Calculated properties

ωB97M-V/SMD//B3LYP-D4 with no outer waters gives [Ni(C<sub>10</sub>H<sub>12</sub>N<sub>2</sub>O<sub>8</sub>)(H<sub>2</sub>O)]2− in water (octahedral, triplet, ligand bound by 2 amine N and 3 carboxyl O; ligand, in any protonation state: ethylenediaminetetraacetate) (remark: a species may have a lower form) a HOMO energy of -8.805 eV, a lowest unoccupied MO energy (orbital may be spatially diffuse) of 0.944 eV, a ΔG<sub>solv</sub> (implicit solvent) of -755.6 kJ/mol and a dipole moment in the center-of-mass frame of 15.02 D.
harmonic transition-state theory on optB88-vdW//rev-vdW-DF2 gives the reaction CH2NH2* → CHNH2* + H* on Mo(110) (remark: the same calculation in rev-vdW-DF2 missed its lab check on barriers) a log10 k<sub>fwd</sub> (s⁻¹) at 200 °C of 7.5, a log10 k<sub>fwd</sub> (s⁻¹) at 300 °C of 8.5, a log10 k<sub>fwd</sub> (s⁻¹) at 400 °C of 9.1 and a log10 of the reverse rate coefficient in s⁻¹ per surface site at 300 °C, for unit coverages of the reacting species of 5.1.
transition-state theory on r2SCAN+rVV10 gives the reaction [C4H7O]* + Ru(chd)(CO)3 → [C4H7O]Ru(chd)(CO)2* + CO (Ru(chd)(CO)3 = tricarbonyl(1,3-cyclohexadiene)ruthenium) at a full inhibitor layer of butanal (bound by butanal → C4H7O* + ½ H2; 3.8 per nm²) on bare Ru(0001) (1.57 nm² cell, gas at 10 Pa) (remark: not checked against measurements; an unconfirmed saddle; with estimated vibrations) a log10 of the net rate per site in s⁻¹ at 150 °C, ignoring competing reactions of -26.0, a log10 of the net rate per site in s⁻¹ at 250 °C, ignoring competing reactions of -21.8 and a log10 of the net rate per site in s⁻¹ at 350 °C, ignoring competing reactions of -18.9.
CCSD(T)//ωB97X-D3(BJ) gives the gas-phase dissociation iPrOH → CH3CHOH + CH3 (parent molecule: isopropanol) (remark: not checked against measurements) a ΔE<sub>diss</sub>(0 K) of 3.67 eV.
scalar-relativistic MP2 predicts that an isolated neutral P–Br atom pair (lowest-energy spin-unrestricted solution found) (remark: unlike r2SCAN's) has an excess of α over β electrons at an interatomic distance of 0.6 Å of 2.
HSE06 hybrid DFT gives La,W-codoped polar orthorhombic HfO<sub>2</sub> (Pca2₁) with 12.5% La and 6.25% W on the cation sites (zero pressure, one Hf<sub>26</sub>La<sub>4</sub>W<sub>2</sub>O<sub>64</sub> SQS) (remark: not checked against measurements) a Hill-averaged bulk modulus of 149 GPa and a G<sub>H</sub> of 79 GPa.
PBE0-D3(BJ) predicts that the gas-phase reaction AlH(CH3)2 → Al(CH2)(CH3) + H2 (remark: not checked against measurements) has a 298 K enthalpy of reaction of 277.2 kJ/mol and an entropy of reaction at 298 K and 1 bar of 118 J/(mol K).
r2SCAN ΔSCF on r2SCAN+rVV10 geometries gives an O atom (in a molecule with no bond to the surface; bonded to C; accepting 2 H bonds from O) of intact adsorbed HCOOH on SiO<sub>2</sub> (amorphous, 4.1 surface OH per nm²) (adsorbed at a surface density of 0.69 × 10¹⁴ per cm²) (remark: not checked against measurements; one small patch, and a learned potential made the glass; the surface is metastable, as it has a lower form) an O 1s core-level shift with respect to C-bound O in gaseous HCOOH of -0.07 eV, an initial-state contribution to the O 1s core-level shift relative to O bonded to C in gas-phase HCOOH of 1.03 eV and a final-state term of ΔBE(O 1s) vs. gas-phase HCOOH (reference O bonded to C) of -1.10 eV.
r2SCAN with HSE06 band edges gives a Re-for-Hf substitution (Re<sub>Hf</sub>) in monoclinic hafnia (P2<sub>1</sub>/c, no. 14) (remark: such peaks were too low in GaN) an emission peak energy for radiative hole capture in charge state 0 of 1.63 eV.
LAK + Landauer transport predicts that a layer of nitrogen (7.1 atoms/nm²) sandwiched between two (110) surfaces of C11b-type WSi<sub>2</sub> (from bottom to top, no twist between close-packed directions) (remark: the same calculation in r2SCAN missed its lab check on sharp joins of pure metals; an idealized interface; sensitive to the cell, as the crystal has few channels; a lower structure may exist) has an AR of 13.4 fΩ m², a mean reflection coefficient for electrons of 63.3 % and a G/A (Landauer) of 0.04740 ×10¹⁵ S/m².
optB88-vdW//rev-vdW-DF2 predicts that the reaction Ru(CH3C(O)CC(CH3)O)* → Ru* + CH3C(O)CC(CH3)O* on Ru/Si-terminated CsCl-type RuSi(110) (remark: this method puts whole depositions too far uphill) has an energy change of the surface reaction, each species adsorbed on its own of 0.28 eV.
r2SCAN meta-GGA predicts that a missing Si atom (v<sub>Si</sub>) in 3C-silicon carbide (total spin moment of 2 μB in the 0 charge state and 3 μB in the -1 charge state, with a metastable structure in the 0 charge state) (remark: may be a broken-symmetry spin state; such values missed their lab check) has a PL FWHM (0 K, electron capture, initial charge 0) of 0.31 eV and an emission bandwidth at 0 K for hole capture by a center of charge -1 of 0.30 eV.
r2SCAN meta-GGA gives a freestanding [100]-oriented nanowire, 0.78 nm in diameter, of tantalum phosphide (I4<sub>1</sub>md, no. 109) (10 atoms per unit cell, composition Ta<sub>5</sub>P<sub>5</sub>) a Fermi-level DOS per atom of 0.301 states/(eV atom).
r2SCAN on r2SCAN+rVV10 geometries gives a C atom (in C4H10AlO; bonded to 3 H and C; one of 2 alike) of reacted AlMe2(OiPr) (split into C4H10AlO (on Al and Ru) and CH3 (on Ru)) on clean RuAl(110) (adsorbed at a surface density of 1.00 × 10¹⁴ per cm²) (remark: other products may be lower) an initial-state Bader charge of C (no core hole) of 0.04 e, a C Bader charge (core-hole state, incl. hole charge) of -1.12 e and a Bader electrons gained by the adsorbate upon core-hole creation (overestimates the charge transfer) of 0.47.
r2SCAN+rVV10 predicts that zinc blende AlN with Dy on 16.7% of the cation sites (stress-free, one quasi-random Al40Dy8N48 cell) has an average effective coordination number of Al of 4.0, an average length of bonds to Al of 1.909 Å, an average effective coordination number of Dy of 4.0, an average length of bonds to Dy of 2.206 Å, an average effective coordination number of N of 3.7 and an average length of bonds to N of 1.926 Å.
rev-vdW-DF2//r2SCAN+rVV10 gives the reaction N2H4 → NH2* + NH2* (dissociative adsorption) on uncovered Rh(111) surface (slab model with a 0.99 nm² lateral cell) (remark: r2SCAN+rVV10 missed its lab check on barriers; its electronic state is in doubt; r2SCAN+rVV10's magnetism here may be an artefact) a barrier height referenced to the adsorbed state of 0.39 eV, a saddle-point energy relative to the separated reactants of -1.16 eV and a reverse activation barrier E<sub>a</sub>(rev) of 1.65 eV.
PBEsol on rescaled r2SCAN geometries gives H bound to the Ti vacancy in RuTi (Pm-3m, no. 221) (H with 2 Ru and 2 Ti neighbors, including Ti vacancy formation, chemical potentials from gaseous H<sub>2</sub> for H and the pure element for Ti) (remark: not checked against measurements) a solution energy E<sub>sol</sub> excluding zero-point energy of 3.08 eV.
ωB97M-V//ωB97X-D3(BJ) predicts that the gas-phase ion-pair formation e⁻ + AlH(NMe3) → Al(NMe3)⁺ + H⁻ + e⁻ (remark: not checked against measurements) has a thermochemical threshold E<sub>th</sub>(0 K) of 6.85 eV.
HSE06 on r2SCAN geometries predicts that an O atom (bonded to 3 Ga; 2.74 Å from the defect) at an O vacancy (charge 0; the missing O was bonded to 2 In and 2 Ga; nearest metals Ga at 1.5 Å, In at 1.9 Å, In at 2.3 Å, Ga at 2.5 Å and Ga at 3.4 Å) in amorphous InGaO_x (In/Ga = 1/2) (remark: such values missed their lab check; a learned potential made the glass) has a ¹⁷O quadrupolar coupling constant C_Q of 4.93 MHz.
rev-vdW-DF2 gives COH adsorbed on the Si-terminated C54 TiSi<sub>2</sub>(111) surface a net QTAIM charge on the adsorbate of -1.65 e, a ΔΦ upon adsorption (1 adsorbate per 1.36 nm²) of 0.06 eV and a highest harmonic wavenumber of the adsorbate of 3453 cm⁻¹.
r2SCAN+rVV10 gives single Pb atom on freestanding pristine monolayer 1T-HfSe<sub>2</sub> (adsorbed state, relaxed) (remark: the spin state depends on the k-mesh) an atomic moment of lead by Hirshfeld analysis of 0.04 μB and a N↑ − N↓ of 2 μB.
r2SCAN ΔSCF on r2SCAN+rVV10 geometries gives a C atom (in C5HF6O2; bonded to H and 2 C) of reacted hexafluoroacetylacetone (enol) (split into C5HF6O2 (on Zr) and H (on O)) on hydroxylated m-ZrO<sub>2</sub>(-111) at a bridging OH coverage of 4.5 nm⁻² (adsorbed at a surface density of 0.75 × 10¹⁴ per cm²) (remark: not checked against measurements; other products may be lower) a shift in carbon 1s binding energy from that of carbon bonded to hydrogen and 2 carbon atoms in hexafluoroacetylacetone vapour of -1.69 eV, an initial-state part of the C 1s shift (relative to C bonded to H and 2 C in gaseous Hhfac) of -0.32 eV and a final-state (screening) part of the C 1s shift (relative to C bonded to H and 2 C in gaseous Hhfac) of -1.37 eV.
r2SCAN-D4/SMD//B3LYP-D4 with 12 explicit outer waters gives the aqueous equilibrium [Ni(C6H5O2)(H2O)4]⁺ ⇌ [Ni(C6H4O2)(H2O)4] + H⁺ (ligand, in any protonation state: catecholate) (remark: the same calculation in ωB97M-V/SMD missed its lab check; the method's mean absolute error on like measurements is 2.6 log units) an acidity constant pK_a at 25 °C of 0.9.
ωB97M-V//ωB97X-D3(BJ) gives gaseous IrCp(CO)(NMe3) (name: carbonyl(cyclopentadienyl)(trimethylamine)iridium) an energy of the relaxed cation relative to the cation at the neutral geometry of -0.25 eV.
ωB97X-D3(BJ) predicts that the reaction of NbI<sub>5</sub> with N<sub>2</sub>H<sub>4</sub> to form Nb(NH<sub>2</sub>NH)I<sub>4</sub> and HI in the gas phase has a ΔS<sub>rxn</sub> at 298 K and 1 bar of -24.0 J/(mol K) and a ZPE contribution to the enthalpy of reaction of -10.5 kJ/mol.
r2SCAN + spin-orbit coupling gives Mo<sub>2</sub>CoB<sub>2</sub> (Immm, no. 71) (remark: not checked against measurements) a resistivity–mean free path product for transport along a, constant-λ approximation of 10.5 ×10⁻¹⁶ Ω m², a product of bulk resistivity and electron mean free path for current along b, with constant mean free path of 8.73 ×10⁻¹⁶ Ω m², a ρ₀λ product along c (constant mean free path approximation) of 14.0 ×10⁻¹⁶ Ω m² and a (ρ₀λ)_avg, average over transport directions, constant mean free path of 10.7 ×10⁻¹⁶ Ω m².
r2SCAN+rVV10 gives one Ar atom in amorphous SiC:H dielectric whose H atomic fraction is 42% (represented by Si<sub>40</sub>C<sub>44</sub>H<sub>60</sub>) (energetically preferred site in one glass model, centered 2.3 Å from the nearest atom of the unperturbed network, closest approach Ar–H at 2.39 Å, guest at rest) (remark: the glass is a bond-switching model) a highest harmonic eigenfrequency of the guest with the glass immobilised of 150 cm⁻¹, a 2nd highest harmonic vibrational wavenumber of the guest in the rigid glass of 90 cm⁻¹ and a 3rd highest guest harmonic frequency in the frozen-host approximation of 60 cm⁻¹.
r2SCAN+rVV10 predicts that hexane adsorbed on hydroxylated α-Al2O3(0001), with 15.3 bridging OH per nm² (coverage 0.73 × 10¹⁴ cm⁻², molecular state) (remark: not checked against measurements) has an E<sub>slab</sub>+ads − E<sub>slab</sub> − E<sub>ads</sub>,free of -0.61 eV.
r2SCAN+rVV10 predicts that polar orthorhombic (Pca21) HfO<sub>2</sub> with Y on 6.25% of the cation sites and compensating vacancies on 1.56% of the O sites ((111) film, +3% epitaxial strain, one Hf<sub>30</sub>Y<sub>2</sub>O<sub>63</sub> SQS supercell) (remark: not checked against measurements) has a cell parameter a of 5.311 Å, a unit-cell dimension along the b axis of 5.104 Å and a lattice parameter c of 5.118 Å.
rev-vdW-DF2 predicts that the reaction BHN(C(CH3)(NCH(CH3)2))(CH(CH3)2)* → BN(C(CH3)(NCH(CH3)2))(CH(CH3)2)* + H* on Cu(111) (remark: not checked against measurements) has an energy change of the surface reaction, each species adsorbed on its own of -0.02 eV.
rev-vdW-DF2 predicts that a bilayer of MoSSe (S-Mo-Se from the bottom) on MoSSe (Se-Mo-S from the bottom) midway between AbA BcB and AbA CaC stacking (stacking listed bottom to top, anions in uppercase, under an out-of-plane electric field D/ε0, positive pointing up, fixed atomic positions) (remark: not checked against measurements) has a relative energy with respect to AbA BcB stacking at a field of -2 V/nm of 18.47 meV per unit cell, a relative energy with respect to AbA BcB stacking at a field of -1 V/nm of 18.11 meV per unit cell, a relative energy with respect to AbA BcB stacking at a field of -0.4 V/nm of 17.89 meV per unit cell, a relative energy with respect to AbA BcB stacking at a field of 0 V/nm of 17.74 meV per unit cell, a relative energy with respect to AbA BcB stacking at a field of 0.4 V/nm of 17.59 meV per unit cell and a relative energy with respect to AbA BcB stacking at a field of 1 V/nm of 17.36 meV per unit cell.
harmonic transition-state theory on optB88-vdW//rev-vdW-DF2 gives the reaction COOH* → CO* + OH* on Co(0001) (remark: the same calculation in rev-vdW-DF2 missed its lab check on barriers; the saddle is mainly another motion than the bond's breaking) a log10 k<sub>fwd</sub> (s⁻¹) at 200 °C of 9.9, a log10 k<sub>fwd</sub> (s⁻¹) at 300 °C of 10.5, a log10 k<sub>fwd</sub> (s⁻¹) at 400 °C of 10.9 and a log10 of the reverse rate coefficient in s⁻¹ per surface site at 300 °C, for unit coverages of the reacting species of 0.1.